| formula | space group | method | theoretical maximum solar cell efficiency for a film 100 nm thick [%] |
|---|---|---|---|
| VO | Pmmn, no. 59 | an independent-particle absorption spectrum (r2SCAN+U) | 2.5 |
| Mg3Cr2O7 | Cmc21, no. 36 | an independent-particle absorption spectrum (r2SCAN+U) | 20.8 |